IrSbS (Pca2$_1$, #29) | r²SCAN | shear modulus: 98 GPa | Young's modulus: 242 GPa
wolframite-type manganese molybdate | HSE | calculated least direct gap: 2.36 eV | calculated band gap with spin-orbit coupling: 2.25 eV